schafarzikite-type zinc antimonite was studied in a calculation of effective masses (r2SCAN on HSE06's structure, without spin-orbit coupling), where its density-of-states mass of the electrons equals 3.16 mₑ, its density-of-states mass of the holes equals 4.66 mₑ, its mean hole mass equals 1.66 mₑ, its electrons' least distance to the next band, among the states near their edge equals 0.00 eV, its electron mass in the lightest direction equals 0.60 mₑ and its electron mass in the heaviest direction equals 4.24 mₑ.